Calculated properties

PBEsol ΔSCF on r2SCAN+rVV10 geometries run on clean (010) surface of β-Ga2O3, Si atom (in C3H9Si; bonded to 3 C, and to O of the surface) of reacted SiMe3Cl (split into C3H9Si (on O) and Cl (on Ga)), at a coverage of 0.73/nm² (remark: its lab check passed, but had no case like this; the surface is metastable, as it has a lower form; other products may be lower) finished: binding energy E_b of the silicon 2p3/2 level with respect to the vacuum level of the surface without adsorbates (calibrated to one measured line) = 106.76 eV
r2SCAN ΔSCF on r2SCAN+rVV10 geometries run on bare cubic TaN(100), distorted, surface Ta atom (bonded to 5 N, and to Cl of the adsorbate; 0.5 Å below the adsorbate-free surface's top heavy atom; one of 4 alike) beside reacted GeCl4 (split into Cl2Ge (on Ta) and 2 × Cl (on Ta)), coverage 0.65 per nm² (remark: its lab check passed, but had no case like this; the thin slab distorts; the surface is metastable, as it has a lower form; the slab is probably too thin, so it may be 0.4 eV off; other products may be lower) finished: Ta 4f7/2 binding energy shift relative to the substrate peak = 0.07 eV, initial-state Ta 4f7/2 chemical shift referenced to the substrate signal = -0.03 eV, final-state (screening) contribution to the Ta 4f7/2 binding energy shift from the substrate line = 0.10 eV
DFT-r2SCAN run on amorphous mixed oxide of indium, gallium and zinc in the atomic proportions 1:2:1, In atom (bonded to 6 O; 3.93 Å from the defect) at an O vacancy holding two H (charge 0; as two H on metals; the missing O was bonded to 2 In, 1 Ga and 1 Zn; nearest metals Zn at 2.1 Å, In at 2.2 Å, Ga at 2.3 Å, In at 2.4 Å and In at 3.3 Å) (remark: such values missed their lab check, which had only other elements; a learned potential made the glass; the sign means little, as η is near 1) finished: ¹¹⁵In C_Q = 226 MHz, η (EFG) = 0.95
rev-vdW-DF2 run on CH3CH2C* dissociation to CH3CHC* + H* at the (100) surface of rhodium finished: C-H bond length in the transition state (breaking bond) = 1.62 Å, rigid-slab imaginary frequency at the first-order saddle point, given as a positive number = 802 cm^-1, Bader charge on the adsorbate in the transition state (net) = -0.31 e, ZPE(TS) − ZPE(reactant state) = -0.15 eV
harmonic transition-state theory on RPBE//rev-vdW-DF2 run on HCOOH* → HCOO* + H* on Ru(0001) with 1.3 2,3-dimethylbutadiene molecules per nm² preadsorbed, 1.59 nm² cell, dmbd: 2,3-dimethylbutadiene (remark: any barrier to entering the layer is left out) finished: log10 of the reactive uptake coefficient at 300 °C, excluding site blocking by the layer = -4.0
binary-encounter-Bethe (BEB) theory on Hartree-Fock orbitals with an ωB97M-V threshold run on gaseous Si(vinyl)F3, name: trifluoro(vinyl)silane (remark: this method missed its lab check) finished: peak total electron-impact ionisation cross-section = 8.94 Å²
DFT-HSE06 run on an adatom of Ta on free-standing monolayer 2H-MoS2 (remark: the same atoms are lower as another defect; such values missed their lab check) finished: trap level E_t − E_v (+1/0) = 1.12 eV, trap depth E_c − E_t (+1/0) = 1.11 eV, position of the +1/0 defect transition level relative to E_vac = -5.26 eV
ωB97M-V/SMD//B3LYP-D4 with no outer waters run on [Mn(C10H12N2O8)(H2O)]²⁻ in aqueous solution, pentagonal bipyramidal, sextet, ligand bound by 2 amine N and 4 carboxyl O; ligand, in any protonation state: ethylenediaminetetraacetate finished: WBI_min(Mn–O_carboxyl) = 0.13, maximum Mn–O(carboxyl) Wiberg bond index (WBI) = 0.18, WBI(Mn–N_amine) = 0.11, Mn–OH2 Wiberg bond index = 0.11
DFT-HSE06 run on rhombohedral LaAlO3 in R-3c, Ca–Ca defect pair (Ca_{La}–Ca_{La}), lowest-energy structure taken separately for each charge (remark: rough, as the host's stress is far from linear; one charge would lose its carrier to a band; not checked against measurements) finished: rate of change with pressure of E_T − E_V for the (+1/0) level = 18 meV/GPa, pressure derivative of the (+1/0) level depth below the conduction-band minimum = -27 meV/GPa
PBEsol ΔSCF on HSE06 geometries run on SiO2 on the polar faces of GaN, O atom (bonded to 1 Si at 1.59 Å and 1 Ga at 1.78 Å with an angle of 123°; 2.8 Å from the defect's centre; 1.5 Å into the amorphous SiO2 from the interface at the N face (000-1) of GaN) at an N dangling bond (backed by three Ga) with S in place of the N (charge 0; 0.4 Å into the GaN from the interface at the N face (000-1) of GaN) in a stack (remark: atoms' shifts narrowly missed their lab check; one small model of the interface) finished: O 1s CLS vs. mean BE inside defect-free a-SiO2 = -1.38 eV, oxygen 1s chemical shift excluding final-state screening, referred to the average photoemission line inside the amorphous SiO2 film without the defect = -0.48 eV, O 1s final-state shift, referenced to the mean peak position in the interior of the pristine amorphous SiO2 = -0.90 eV
r2SCAN+rVV10//rev-vdW-DF2 run on the reaction SiH3CH3* → CH3* + SiH3* on Si-terminated tetragonal MoSi2(112) precovered with 16.9 Si per nm², 1.24 nm² cell (remark: the same calculation in rev-vdW-DF2 missed its lab check on clean surfaces' barriers; the layer has a lower arrangement that the search missed; the surface itself rearranges; counts from the reactant's rearranged layer; the top may be too high, as its layer is in a higher form than the reactant's) finished: transition-state level on the energy profile, with the gas-phase reactant as zero = 1.09 eV
r2SCAN-D4/SMD//B3LYP-D4 run on aqueous cleavage of the Si-H bond of Si(OSiH3)3-H (a cluster model of silicon's native oxide) by water (helped by ethylenediamine), 3 additional explicit water molecules, 1 M etchant, associative mechanism (remark: this method missed its lab check) finished: Gibbs energy change ΔG for forming the prereaction complex from the separated reactants at 25 °C = 25.6 kJ/mol, Gibbs free energy difference ΔG at 25 °C of transition state 1 (Si-O formation accompanied by H transfer) with respect to the sum of the isolated reactants = 53.6 kJ/mol, Gibbs energy of the addition intermediate at 25 °C measured from the isolated reactants = 16.1 kJ/mol, Gibbs free energy of TS2 (Si–H cleavage and 2 H transfers) relative to the separated reactants at 25 °C = 39.4 kJ/mol
rev-vdW-DF2 run on cyclo[C(CF3)CHC(CF3)OSiHO]_ads → cyclo[C(CF3)CHC(CF3)OSiO]_ads + H_ads at the iridium (111) surface (remark: this method missed its lab check; the saddle is mainly another motion than the bond's breaking) finished: E_a from the adsorbed reactant = 0.76 eV
DFT-r2SCAN run on Cl on O's site in amorphous In-Ga-Zn oxide (In:Ga:Zn = 1:3:6), at an O site originally bonded to Ga at 1.85 Å, Zn at 1.96 Å, Zn at 2.05 Å, In at 2.63 Å (remark: a learned potential made the glass; not checked against measurements; one site in one model) finished: Fermi level, counted upwards from the conduction band minimum, at which the ion takes two electrons and parts into a neutral O vacancy and a distant ion (charge +1) = 0.64 eV
DFT-r2SCAN run on an extra Mn atom in hydrogenated amorphous silicon carbonitride (SiCN:H) with 39% H, Fermi level at mid-gap (remark: not checked against measurements; the glass is a bond-switching model; no lower charge was tried) finished: ground-state charge state = 0.00 e
PBEsol ΔSCF on r2SCAN geometries run on cubic GaP, Te–Cd defect pair (Te_{P}–Cd_{Ga}), charge 0, atom: Ga with 3 P at 2.33 to 2.34 Å and 1 Te at 2.60 Å, 2.6 Å from the defect (remark: such values missed their lab check, which had only other elements; one k-point can split like atoms by about 0.3 eV) finished: Ga 2p core-level shift relative to the perfect crystal = 0.20 eV
RPBE run on Hf in P63/mmc, under (0001)[2-1-10] shear, all other stress components relaxed finished: τ_true at shear strain γ = 1.4% = 0.78 GPa, τ_true at shear strain γ = 3.5% = 1.92 GPa, τ_true at shear strain γ = 7% = 3.63 GPa, τ_true at shear strain γ = 10.5% = 4.91 GPa, τ_true at shear strain γ = 14% = 5.68 GPa, τ_true at shear strain γ = 17.5% = 5.92 GPa
ωB97M-V/SMD//B3LYP-D4 run on reaction of OH⁻ with Si(OH)3-CF3 in water that breaks the Si-C bond (cluster model of an as-made or post-plasma low-k film), 3 additional explicit water molecules, 1 M etchant, associative mechanism (remark: this method missed its lab check) finished: effective activation Gibbs energy at 25 °C (maximum rise above the lowest preceding minimum, reactants included) = 50.0 kJ/mol, lg(k/s⁻¹) per bond from Eyring theory at 25 °C and c(etchant) = 1 mol/L = 4.0, log10 of the dilute-limit bimolecular TST rate constant per bond in M⁻¹ s⁻¹ at 25 °C = 10.0
HSE06 at r2SCAN's lattice run on zincblende InP in F-43m, vacancy–Be defect pair (v_{P}–Be_{In}), charge +2, C3v symmetry, local vibrational mode: the highest of 4 found about its light atoms, 2-fold degenerate (remark: the defect has a further local mode, which wasn't calculated; further local modes may be missing) finished: ω_harm (64-site cell, 1 k-point) = 570 cm^-1
HSE06 on r2SCAN geometries run on indium gallium oxide (amorphous, 2 In per 1 Ga), In atom (bonded to 5 O; 3.19 Å from the defect) at an O vacancy with one H 4.1 Å away (charge -1; as H on metal; the missing O was bonded to 1 In and 2 Ga; the metals nearest to the vacant site are In at 1.6 Å, In at 1.6 Å, In at 2.9 Å, In at 3.2 Å and Ga at 3.5 Å) (remark: such values missed their lab check, which had only other elements; a learned potential made the glass; metals trap two of the electrons, and in HSE06 such forms are almost never as stable as charge +1) finished: ¹¹⁵In C_Q = 204 MHz
ωB97M-V//ωB97X-D3(BJ) run on the gas-phase dissociation Se(NH2)(NEt2)⁻ → Se(NH2)⁻ + NEt2 (remark: not checked against measurements; the ion is at best metastable) finished: ΔE of dissociation at 0 K = 0.44 eV
RPBE//rev-vdW-DF2 run on SiI2(CH3)2* → SiI2CH3* + CH3* on Cu(111) (remark: the path may rise further; only an estimate, as no saddle converged; further bonds break past the saddle; the top lies below the separated reactants or products) finished: transition-state level on the energy profile, with the gas-phase reactant as zero = 1.08 eV
rev-vdW-DF2 run on CH2/CoSi2(111) (Si termination, CH3 precoverage 5.4 nm⁻²), surface cell area 1.12 nm² (remark: the surface itself rearranges) finished: net Bader charge of the adsorbate = -0.93 e, change in surface work function after adsorption = 0.02 eV, ω_max of the adsorbate (harmonic) = 3070 cm^-1
DFT-HSE06 run on m-HfO2, Sn–N defect pair (Sn_{Hf}–N_{O}), charge 0, spin 1/2, on the O site with 3 Hf at a mean 2.08 Å, about C1 symmetry, nucleus: N with 1 Sn at 2.06 Å and 2 Hf at 2.16 to 2.19 Å, part of the defect and with the most spin (remark: this charge is never the stable one) finished: smallest-magnitude principal value of the ¹⁴N hyperfine tensor = -15.8 MHz, ¹⁴N principal hyperfine coupling constant (middle by magnitude) = -16.7 MHz, A(¹⁴N) principal value (largest in magnitude) = 99.2 MHz, core spin-polarisation contribution to the ¹⁴N Fermi contact term = -39.1 MHz
RPBE//r2SCAN+rVV10 run on pristine InAs(110), etch step *InCl + HCl(g) → *InCl-Cl + H (on 1 As), where Cl is shared with In (HCl splitting its H-Cl bond; once the site has reacted with 1 HCl), 1.57 nm² surface cell (remark: not checked against measurements; a barrierless path may exist; the molecule first splits at other atoms) finished: kinetic barrier relative to an intermediate state = 0.58 eV, transition state energy E_TS referenced to the free reactants = 0.01 eV, activation barrier in the backward direction from an intermediate = 0.49 eV
PBEsol ΔSCF on HSE06 geometries run on Si(001)–Si4O5N2 interface, Si atom (bonded to 2 O at 1.62 to 1.64 Å and 2 N at 1.70 to 1.78 Å; bonded to the added O; 3.5 Å into the amorphous Si4O5N2 from the interface) at an N dangling bond (backed by two Si) with O in place of the N (charge 0; 3.6 Å into the amorphous Si4O5N2 from the interface) in a stack (remark: atoms' shifts narrowly missed their lab check; one small model of the interface; the frozen core made Si's shifts 12% too large in test molecules) finished: Si 2p BE shift vs. the same atom without the defect = 0.34 eV, contribution of initial-state effects to the silicon 2p XPS shift compared with the same atom without the defect = 0.27 eV, Si 2p ΔBE, final-state part (with defect minus without, same atom) = 0.07 eV
DFT-HSE06 run on an As vacancy with added F near the interface of Al2O3 on In-terminated InAs(001), 2.0 Å into the InAs from interface 1, the upper cation-terminated (001) face of InAs against Al2O3 (remark: one site in one model; a nearby site is lower; a lower state of another sort isn't counted; includes a wider rearrangement of the stack; the defect moves or rebonds away from this site; its depth differs with its charge; not checked against measurements) finished: energy released on binding a free F atom, with the defect in charge state +1 both before and after = 3.58 eV, energy released on binding a free F atom with the Fermi level at the bottom of the InAs conduction band = 4.09 eV
RPBE//rev-vdW-DF2 run on N(CH3)2 adsorbed on Al/Ru-terminated RuAl(110), surface cell area 1.01 nm² (remark: not checked against measurements) finished: mean formation energy per adsorbate at 1.0 per nm², referenced to CH4(g), NH3(g) and H2(g) = 2.53 eV, mean formation energy per adsorbate at 2.0 per nm², referenced to CH4(g), NH3(g) and H2(g) = 2.56 eV, mean formation energy per adsorbate at 3.0 per nm², referenced to CH4(g), NH3(g) and H2(g) = 2.62 eV, mean formation energy per adsorbate at 3.9 per nm², referenced to CH4(g), NH3(g) and H2(g) = 2.69 eV, mean formation energy per adsorbate at 4.9 per nm², referenced to CH4(g), NH3(g) and H2(g) = 2.82 eV, mean formation energy per adsorbate at 5.9 per nm², referenced to CH4(g), NH3(g) and H2(g) = 3.33 eV
DFT-r2SCAN run on wurtzite ZnO, F–Ag defect pair (F_{O}–Ag_{Zn}), charge state 0 (remark: such values missed their lab check, which had only other elements) finished: mean initial-state Zn 2p binding energy shift of 2 atoms at 2.6 Å from the defect centre, relative to the pristine crystal = 0.46 eV, initial-state Zn 2p core-level binding energy shift relative to the pristine crystal for an atom 2.7 Å from the defect center = 0.46 eV, mean initial-state Zn 2p binding energy shift of 2 atoms at 3.9 Å from the defect centre, relative to the pristine crystal = -0.12 eV, mean initial-state Zn 2p binding energy shift of 2 atoms at 4.2 Å from the defect centre, relative to the pristine crystal = -0.15 eV
LAK on r2SCAN geometries run on F-43m BP containing 6.7×10²⁰ cm⁻³ of Sn_B defects (1.56% of B sites), periodic dopants in the neutral charge state, lattice vectors of the r2SCAN-relaxed undoped host, spin-orbit effects omitted (remark: not checked against measurements) finished: Fermi energy measured from the bottom of the conduction band in the dopant-free host with as many added electrons and a uniform neutralizing background = 0.188 eV
rev-vdW-DF2 run on reaction Ni(Me-amd)* → Ni* + Me-amd* on Si-terminated NiSi2(111) precovered with 5.2 Cl per nm², 1.15 nm² cell, Me-amd: N,N'-dimethylacetamidinate (remark: this method puts whole depositions too far uphill) finished: reaction energy relative to isolated adsorbed species, without coadsorbate interactions = -0.09 eV
PBEsol (partly with r2SCAN force constants) + T-matrix and Boltzmann transport run on C in Fd-3m, Co on C's site, charge -2, 3 unpaired electrons, no free-carrier scattering, 1e20 defects/cm³, 300 K, relaxation-time approximation (remark: the same calculation in r2SCAN missed its lab check on dopants that give free carriers; leaves out scattering by the defect's spin or reorientation; from a small supercell, whose images affect the defect strongly) finished: vibrational frequency below which modes carry 50% of the phonon heat flux = 5.8 THz, Λ_ph at 50% cumulative κ_ph = 600 nm